DFT results

Q: What does HSE06 give for O substituting for N paired with Li substituting for Al in 2H-aluminium nitride (most stable configuration of each charge state) (remark: not checked against measurements)?
A: The transition level ε(0/-1) measured from the VBM is 1.23 eV, the pressure derivative of the (0/-1) level position above the valence-band maximum is -2 meV/GPa and the ∂(E$_{CBM}$ − ε(0/-1))/∂P is 45 meV/GPa.